Calculated properties

r²SCAN run on Ga₃AsSb₂ (space group P-3m1) finished: volume per atom = 22 A^3/atom
optPBE-vdW run on MgAgGaTe₃ (space group Cm) finished: volume per atom = 33 A^3/atom
PBEsol run on ScNiAs (space group F-43m) finished: c44 = 77.89 GPa, ν_VRH = 0.258, longitudinal sound velocity vl (polycrystalline) = 6.071 km s⁻¹, transverse acoustic velocity vT in polycrystalline form = 3.465 km s⁻¹, elastic-constant Debye temperature TD = 455.7 K
r²SCAN run on Ga₄PAsSb₂ (space group R3m), at p = 6 GPa finished: volume per atom = 23 A^3/atom